Computed values

Task: estimate the HSE06 result for SrCa3Mg2Se6 (C2) (remark: doubtful: it includes the strain energy of another functional's geometry).
Answer: enthalpy of mixing ΔH_mix from the Immm end members Ca₂MgSe₃ and Sr₂MgSe₃ 4.568 meV/atom

Q: What does r²SCAN give for Ge₃Se₂Te (P2₁/m) (remark: doubtful)?
A: The c is 10.50 angstrom.

Task: estimate the HSE06 result for Na₂CdSiS₃Te (Cm).
Answer: calculated lowest direct bandgap 2.628 eV

Q: What does HSE12s give for ZnSc2In (Pmmm)?
A: The transverse elastic wave velocity in the polycrystal is 2.822 km/s and the elastic Debye temperature θ_D is 340.1 K.

Task: estimate the GGA-PBEsol result for Ba₂Er₂O₅ (C2/m) (+2.25% biaxial strain in (010), no Poisson relaxation).
Answer: mean NN distance 2.347 angstrom, minimum first-shell coordination distance d_min of O 2.203 angstrom and longest O bond length in the first coordination shell 3.138 angstrom

Task: estimate the PET-MAD-S 1.6 (machine-learned potential) result for Mg₂YZn₃ (P4/mmm).
Answer: lowest Γ-point phonon frequency excluding acoustic modes (imaginary reported as negative) 91.47 cm^-1

Q: What does GGA-PBEsol give for LaIrRh (Imma)?
A: The lowest Γ-point phonon frequency excluding acoustic modes (imaginary reported as negative) is 50.44 cm^-1.

Q: What does r²SCAN give for GaAl2N3 (P-3m1) (at 8 GPa)?
A: The lowest Γ-point phonon frequency excluding acoustic modes (imaginary reported as negative) is 183.5 cm^-1, the average lattice thermal conductivity at 300 K is 30.19 W/m-K, the κ_L perpendicular to c at 300 K is 31.82 W/m-K, the c-axis phonon thermal conductivity κ_ph at T = 300 K is 26.93 W/m-K and the average lattice thermal conductivity of the isotopically pure crystal at 300 K is 30.46 W/m-K.

Q: What does HSEsol give for Sr₃AsClBr₂ (P4/mmm)?
A: The calculated lowest direct bandgap is 2.150 eV, the direction-averaged hole mass m_h (harmonic mean) is 0.379 m_0, the Voigt–Reuss–Hill shear modulus is 21.76 GPa, the polycrystalline Young's modulus (Hill) is 53.89 GPa, the C11 is 85.48 GPa and the C12 is 10.16 GPa.

Task: estimate the GGA-PBEsol result for tetragonal platinum(II) sulfide.
Answer: lowest Γ-point phonon frequency excluding acoustic modes (imaginary reported as negative) 107.6 cm^-1

Task: estimate the vdW-DF-cx result for GaBNP (P3m1) (at 2 GPa).
Answer: average volume per atom 11.7 Å3/atom

Task: estimate the r²SCAN result for ZrNbF6 (Fm-3m) (remark: doubtful).
Answer: mean NN distance 2.068 angstrom and mean bond length between the Zr site and its 6 nearest neighbours 2.065 angstrom